crystal; symmetry; system; theory; remark; energy of substitution [eV]
PdGeS₂Se; C2/m, #12; tellurium-on-sulfur substitution (Te_{S}) (2-fold site), 1 in every 12 substituted; hybrid DFT (HSE06); doubtful: it includes the strain energy of another functional's geometry; 0.54